Calculated properties

Si(001)-(2×1) with all other surface sites capped by H, reaction SiH2Cl2(g) → SiH2Cl* + Cl* (dissociative adsorption; SiH2Cl goes to the Ge atom and Cl to the Si atom) at the two atoms of one dimer (bare Si and bare Ge), 2.36 nm² cell | r2SCAN+rVV10 | length of the new Si-Ge bond in the product 2.38 Å | length of the new Cl-Si bond in the product 2.08 Å